{"compound": "Cu as an interstitial at the interface of NiGe(001) on Ge(001)", "system": "1.03×10¹⁴ per cm²", "method": "DFT-HSE06", "remark": "another sort of site lies lower; the Fermi level reaches a band edge; an idealized interface; the same calculation in r2SCAN failed its lab check", "electron barrier [eV]": 0.68, "hole barrier [eV]": 0.06}
{"compound": "Pm-3m HoRh(110)/P4_12_12 SiO2(100) Schottky contact", "method": "r2SCAN+rVV10 with HSE06 band edges", "remark": "this method failed a lab check: a barrier's change between two metals on one substrate; 4f levels left out", "electron barrier [eV]": 2.73, "hole barrier [eV]": 4.82}
{"compound": "GaN(0001)–V2Ga5 interface", "method": "r2SCAN with HSE06 band edges", "remark": "this method failed its lab check", "electron barrier [eV]": 1.36, "hole barrier [eV]": 1.79}
{"compound": "Cmc2_1 MoP2(010)/P4_2/nmc HfO2(001) Schottky contact", "method": "r2SCAN+rVV10 with HSE06 band edges", "remark": "this method failed a lab check: a barrier's change between two metals on one substrate", "electron barrier [eV]": 1.50, "hole barrier [eV]": 4.80}
{"compound": "O-terminated diamond(110)–YPt2 interface", "method": "r2SCAN with HSE06 band edges", "remark": "this method failed its lab check", "electron barrier [eV]": 3.82, "hole barrier [eV]": 1.47}
{"compound": "wurtzite-structured GaN(10−10)/In(101) interface", "method": "r2SCAN+rVV10 with HSE06 band edges", "electron barrier [eV]": 1.11}
{"compound": "Pm-3m ZrRu(100) on Ia-3 Lu2O3(100)", "method": "r2SCAN+rVV10 with HSE06 band edges", "remark": "this method failed a lab check: a barrier's change between two metals on one substrate", "electron barrier [eV]": 1.73, "hole barrier [eV]": 3.98}
{"compound": "C2/m CuAl(11-2)/I-42d CdSnAs2(110) Schottky contact", "method": "r2SCAN+rVV10 with HSE06 band edges", "remark": "this method failed a lab check: a barrier's change between two metals on one substrate", "electron barrier [eV]": -0.27, "hole barrier [eV]": 0.46}
{"compound": "P6_3/mmc Ru(10-11)/6H SiC(10-10) Schottky contact", "method": "r2SCAN+rVV10 with HSE06 band edges", "remark": "this method failed a lab check: a barrier's change between two metals on one substrate", "electron barrier [eV]": 1.57, "hole barrier [eV]": 1.34}
{"compound": "Ta0.8Hf0.2O2.06N0.23/4H-SiC stack", "method": "r2SCAN with hybrid band edges", "remark": "a learned potential made the glass; this method failed a lab check: barrier for electrons", "electron barrier [eV]": 0.329}
{"compound": "rock salt-structured BaO(110)/Ni(001) interface", "method": "r2SCAN+rVV10 with HSE06 band edges", "electron barrier [eV]": 0.72}
{"compound": "P6_3/mmc Cr2AlC(0001)/Imma MgB7(011) Schottky contact", "method": "r2SCAN+rVV10 with HSE06 band edges", "remark": "this method failed a lab check: a barrier's change between two metals on one substrate", "electron barrier [eV]": 0.91, "hole barrier [eV]": 1.24}
{"compound": "1L-InSe/Rh(110) interface", "method": "r2SCAN+rVV10 with HSE06 band edges", "remark": "the sheet didn't stay whole; this method failed a lab check: a barrier's change between two contacts, against spectra", "electron barrier [eV]": 0.783, "hole barrier [eV]": 1.629}
{"compound": "Pnma PtSi(011)/P6_3mc InN(10-10) Schottky contact", "method": "r2SCAN+rVV10 with HSE06 band edges", "remark": "this method failed a lab check: a barrier's change between two metals on one substrate", "electron barrier [eV]": -0.80, "hole barrier [eV]": 1.49}
{"compound": "Si(110)–ScNi interface", "method": "r2SCAN with HSE06 band edges", "remark": "this method failed its lab check", "electron barrier [eV]": 0.19, "hole barrier [eV]": 0.93}
{"compound": "P6_3/mmc Ti3Al(10-10)/R3c LiTaO3(11-20) Schottky contact", "method": "r2SCAN+rVV10 with HSE06 band edges", "remark": "this method failed a lab check: a barrier's change between two metals on one substrate", "electron barrier [eV]": 0.69, "hole barrier [eV]": 4.55}
{"compound": "GaN(10-10)–Ti3AlC2 interface", "method": "r2SCAN with HSE06 band edges", "remark": "this method failed its lab check", "electron barrier [eV]": 0.71, "hole barrier [eV]": 2.44}
{"compound": "c-BN(110)–Li interface", "method": "r2SCAN with HSE06 band edges", "remark": "this method failed its lab check", "electron barrier [eV]": 1.87, "hole barrier [eV]": 3.91}
{"compound": "PtGa2 on 3C-SiC(001)", "method": "r2SCAN with HSE06 band edges", "remark": "this method failed its lab check", "electron barrier [eV]": 0.85, "hole barrier [eV]": 1.37}
{"compound": "F-terminated diamond(111)–Ru interface", "method": "r2SCAN with HSE06 band edges", "remark": "this method failed its lab check", "electron barrier [eV]": 1.20, "hole barrier [eV]": 4.10}
{"compound": "O-terminated diamond(001)–MoSi2 interface", "method": "r2SCAN with HSE06 band edges", "remark": "this method failed its lab check", "electron barrier [eV]": 3.14, "hole barrier [eV]": 2.16}
{"compound": "ZnO(10-10)–Sn interface", "method": "r2SCAN with HSE06 band edges", "remark": "this method failed its lab check", "electron barrier [eV]": -0.08, "hole barrier [eV]": 2.58}
{"compound": "ScPt3 on Si(110)", "method": "r2SCAN with HSE06 band edges", "remark": "this method failed its lab check", "electron barrier [eV]": 0.59, "hole barrier [eV]": 0.53}
{"compound": "P4/mbm Nb3B2(100)/Pm-3m CsBr(110) Schottky contact", "method": "r2SCAN+rVV10 with HSE06 band edges", "remark": "this method failed a lab check: a barrier's change between two metals on one substrate", "electron barrier [eV]": 1.30, "hole barrier [eV]": 4.26}
{"compound": "AlGaN2(0001)–Nb5Si3 interface", "method": "r2SCAN with HSE06 band edges", "remark": "this method failed its lab check", "electron barrier [eV]": 1.79, "hole barrier [eV]": 2.39}
{"compound": "Pm-3m YPt3(111)/P3_121 Se(10-10) Schottky contact", "method": "r2SCAN+rVV10 with HSE06 band edges", "remark": "this method failed a lab check: a barrier's change between two metals on one substrate", "electron barrier [eV]": 1.02, "hole barrier [eV]": 0.55}
{"compound": "Pa-3 PdAs2(111) on Fm-3m SrF2(111)", "method": "r2SCAN+rVV10 with HSE06 band edges", "remark": "this method failed a lab check: a barrier's change between two metals on one substrate", "electron barrier [eV]": 3.06, "hole barrier [eV]": 6.01}
{"compound": "Pm-3m TmAu(100)/P-1 In4Sn3O12(001) Schottky contact", "method": "r2SCAN+rVV10 with HSE06 band edges", "remark": "this method failed a lab check: a barrier's change between two metals on one substrate; 4f levels left out", "electron barrier [eV]": -0.81, "hole barrier [eV]": 3.59}
{"compound": "Im-3m Nb(110)/P6_3/mmc MoSe2(0001) Schottky contact", "method": "r2SCAN+rVV10 with HSE06 band edges", "remark": "this method failed a lab check: a barrier's change between two metals on one substrate", "electron barrier [eV]": 0.58, "hole barrier [eV]": 0.83}
{"compound": "CdSe(000-1)–Ni3Ge interface", "method": "r2SCAN with HSE06 band edges", "remark": "this method failed its lab check", "electron barrier [eV]": 0.34, "hole barrier [eV]": 1.08}
{"compound": "O-terminated diamond(111)–ZrNi2Ga interface", "method": "r2SCAN with HSE06 band edges", "remark": "this method failed its lab check", "electron barrier [eV]": 4.44, "hole barrier [eV]": 0.86}
{"compound": "fluorite-structured CaF2(111)/Be(0001) interface", "method": "r2SCAN+rVV10 with HSE06 band edges", "electron barrier [eV]": 3.97}